Computed values

* MnGaAl [P4/nmm, No. 129]: DFT-r2SCAN theoretical density 5.64 g/cc, energy relative to competing phases 51 meV/atom, cohesive energy of the solid 3.40 eV atom⁻¹, Fermi-level density of states 0.35 per eV per atom
* cristobalite-type BAsO4 [I-4]: DFT-r2SCAN theoretical density 3.63 g/cc, cohesive energy of the solid 5.23 eV atom⁻¹ [experimental value: density 3.642 g/cm³ (tetragonal, calculated from X-ray cell)]
* α-Ni<sub>2</sub>SiO<sub>4</sub>: DFT-r2SCAN theoretical density 4.95 g/cc, energy relative to competing phases 6 meV/atom, cohesive energy of the solid 5.58 eV atom⁻¹ [experimental value: density 4.917 g/cm³ (olivine, X-ray density)]
* Y<sub>4</sub>GeS<sub>3</sub> [I4/mmm, No. 139]: DFT-r2SCAN theoretical density 4.88 g/cc, energy relative to competing phases -8 meV/atom, cohesive energy of the solid 5.69 eV atom⁻¹, Fermi-level density of states 0.31 per eV per atom
* Bi<sub>2</sub>MgTiO<sub>6</sub> [R3, No. 146]: DFT-r2SCAN theoretical density 7.72 g/cc, energy relative to competing phases 14 meV/atom, cohesive energy of the solid 5.05 eV atom⁻¹
* Y<sub>2</sub>MgGe<sub>2</sub> [P4/mbm, No. 127]: DFT-r2SCAN theoretical density 5.15 g/cc, energy relative to competing phases -26 meV/atom, cohesive energy of the solid 4.42 eV atom⁻¹, Fermi-level density of states 0.25 per eV per atom
* HfTa<sub>3</sub>C<sub>2</sub> [P3m1, No. 156]: DFT-r2SCAN theoretical density 14.41 g/cc, energy relative to competing phases 43 meV/atom, cohesive energy of the solid 8.24 eV atom⁻¹, Fermi-level density of states 0.63 per eV per atom
* In<sub>2</sub>TeO<sub>6</sub> [P4<sub>2</sub>/mnm, No. 136]: DFT-r2SCAN theoretical density 6.77 g/cc, energy relative to competing phases 24 meV/atom, cohesive energy of the solid 4.24 eV atom⁻¹